Computed values

## monoclinic Si₆CSn₃Ge₂ [C2]
HSE results
mixing enthalpy with respect to C2 Si₆CGe₅ and C2 Si₆CSn₅: 54.65 meV/atom